Computed values

formula, space group, case, theory, remark, result
Mo2C, Pbcn, "ζ-Fe2N-type structure, axes a < c < b, in tension along [010], other stresses relaxed", r²SCAN, past the first instability in r2SCAN, true tensile stress at 12.5% strain 32.7 GPa; true tensile stress at 15% strain 35.2 GPa; true tensile stress at 17.5% strain 35.5 GPa; true tensile stress at 20% strain 34.8 GPa
Ni2Al3, P-3m1, "D513 structure, in tension along [10-10], other stresses relaxed", GGA-PBEsol, -, true tensile stress at 1% strain 2.18 GPa; true tensile stress at 2.5% strain 5.13 GPa; true tensile stress at 5% strain 9.30 GPa; true tensile stress at 7.5% strain 12.7 GPa; true tensile stress at 10% strain 15.2 GPa; true tensile stress at 12.5% strain 17.1 GPa
Mo (molybdenum), "Im-3m, cubic", "ordered alloy with Rh substituting for 1 of 16 Mo atoms, neutral Mo15Rh supercell, space group Pm-3m, uniaxial tension along [100], transverse stresses relaxed", r²SCAN, -, true tensile stress at 1% strain 3.52 GPa; true tensile stress at 2.5% strain 8.39 GPa; true tensile stress at 5% strain 15.5 GPa; true tensile stress at 7.5% strain 20.7 GPa; true tensile stress at 10% strain 24.3 GPa; true tensile stress at 11.2% strain 25.0 GPa
cubic BP (boron monophosphide), "F-43m, cubic", "tensile loading in the [110] direction, uniaxial stress state", RPBE, -, true tensile stress at 1% strain 3.55 GPa; true tensile stress at 2.5% strain 8.51 GPa; true tensile stress at 5% strain 15.8 GPa; true tensile stress at 7.5% strain 22.0 GPa; true tensile stress at 10% strain 27.2 GPa; true tensile stress at 12.5% strain 31.4 GPa
monoclinic ZrO2 (zirconium(IV) oxide), "P21/c, monoclinic", "monoclinic baddeleyite phase, a < b < c, β = 99°, [001] tension, all other stress components relaxed", RPBE, -, true tensile stress at 1% strain 2.12 GPa; true tensile stress at 2.5% strain 5.20 GPa; true tensile stress at 3.8% strain 7.15 GPa; true tensile stress at 4.4% strain 7.89 GPa; true tensile stress at 4.7% strain 8.16 GPa; true tensile stress at 5% strain 7.90 GPa
cubic SrF2 (strontium difluoride), "Fm-3m, cubic", "fluorite lattice, pulled along [111], free to deform laterally and in shear", RPBE, -, true tensile stress at 15% strain 3.65 GPa; true tensile stress at 17.5% strain 3.43 GPa
hexagonal Ti2AlN, "P63/mmc, hexagonal", "MAX structure, stretched along [10-10] with every other stress component held at zero", r²SCAN, -, true tensile stress at 30% strain 24.9 GPa
cubic BeTe (beryllium telluride), "F-43m, cubic", "tensile loading in the [100] direction, uniaxial stress state", GGA-PBEsol, -, true tensile stress at 1% strain 0.78 GPa; true tensile stress at 2.5% strain 1.97 GPa; true tensile stress at 5% strain 4.01 GPa; true tensile stress at 7.5% strain 6.08 GPa; true tensile stress at 10% strain 8.14 GPa; true tensile stress at 12.5% strain 10.2 GPa
cubic ZrN (zirconium(III) nitride), "Fm-3m, cubic", "tensile loading in the [110] direction, uniaxial stress state", RPBE, -, true tensile stress at 15% strain 34.0 GPa; true tensile stress at 17.5% strain 36.7 GPa; true tensile stress at 20% strain 38.6 GPa
hexagonal ZnO (zinc monoxide), "P63mc, hexagonal", "B4 structure, uniaxial strain εzz with z ⊥ (0001), εxx = εyy = 0", r²SCAN, -, true tensile stress at 15% strain 23.5 GPa; true tensile stress at 18% strain 13.3 GPa
orthorhombic Si2N2O (disilicon dinitride oxide), "Cmc21, orthorhombic", "sinoite-type structure with c < b < a, uniaxial tensile loading along [001], all other stress components relaxed to zero", r²SCAN, -, true tensile stress at 15% strain 43.4 GPa; true tensile stress at 17.5% strain 47.3 GPa; true tensile stress at 20% strain 48.8 GPa; true tensile stress at 22.5% strain 47.9 GPa; true tensile stress at 25% strain 44.3 GPa
hexagonal Hf (hafnium metal), "P63/mmc, hexagonal", "tensile loading in the [10-10] direction, uniaxial stress state", r²SCAN, past the first instability in r2SCAN, true tensile stress at 7.5% strain 9.48 GPa; true tensile stress at 10% strain 11.1 GPa; true tensile stress at 12.5% strain 11.9 GPa; true tensile stress at 15% strain 12.7 GPa; true tensile stress at 17.5% strain 13.3 GPa; true tensile stress at 20% strain 13.8 GPa
orthorhombic Cu3Sn, "Pmmn, orthorhombic", "Strukturbericht D0_a, b < c < a setting, stretched along [100] under uniaxial stress", r²SCAN, -, true tensile stress at 1% strain 1.13 GPa; true tensile stress at 2.5% strain 2.43 GPa; true tensile stress at 5% strain 4.24 GPa; true tensile stress at 7.5% strain 5.19 GPa; true tensile stress at 8.8% strain 5.70 GPa; true tensile stress at 10% strain 5.92 GPa
hexagonal ZnS (zinc monosulfide), "P63mc, hexagonal", "wurtzite phase, under uniaxial tensile stress in the [10-10] direction", RPBE, -, true tensile stress at 1% strain 0.84 GPa; true tensile stress at 2.5% strain 2.07 GPa; true tensile stress at 5% strain 4.07 GPa; true tensile stress at 7.5% strain 5.91 GPa; true tensile stress at 10% strain 7.42 GPa; true tensile stress at 12.5% strain 8.30 GPa
InP (indium monophosphide), "F-43m, cubic", "ordered alloy with Sn substituting for 1 of 8 In atoms, cell formula In7SnP8, SG F-43m, charge 0, tensile axis [111], other σij = 0", GGA-PBEsol, -, true tensile stress at 15% strain 10.8 GPa; true tensile stress at 17.5% strain 11.4 GPa; true tensile stress at 18.4% strain 11.4 GPa; true tensile stress at 20% strain 11.3 GPa; true tensile stress at 22.5% strain 9.66 GPa
cubic AlAs (aluminium arsenide), "F-43m, cubic", "uniaxial strain ⊥ (111), zero transverse strain", RPBE, -, true tensile stress at 1.2% strain 1.54 GPa; true tensile stress at 3% strain 3.69 GPa; true tensile stress at 6% strain 6.83 GPa; true tensile stress at 9% strain 9.33 GPa; true tensile stress at 12% strain 11.0 GPa; true tensile stress at 15% strain 11.8 GPa
cubic InAs (indium monoarsenide), "F-43m, cubic", "tensile loading in the [210] direction, uniaxial stress state", r²SCAN, -, true tensile stress at 15% strain 8.41 GPa; true tensile stress at 17.5% strain 9.22 GPa; true tensile stress at 20% strain 9.81 GPa; true tensile stress at 22.5% strain 10.1 GPa; true tensile stress at 24% strain 10.1 GPa; true tensile stress at 25% strain 10.1 GPa